Formula; Theory; Highest polar LO phonon frequency [cm-1]
γ-TaON; r2SCAN; 1038